Crystal; Symmetry; Functional; Formation energy from the elements [eV per atom]
MnAuBr₄; P1̄, #2; r2SCAN+U+rVV10; -0.6